Computed values

GaP with 1×10¹³ cm⁻³ Mg at +0.44% strain / VASP (PBEsol) (remark: the next with an even envelope) / next-level splitting: 23.0 meV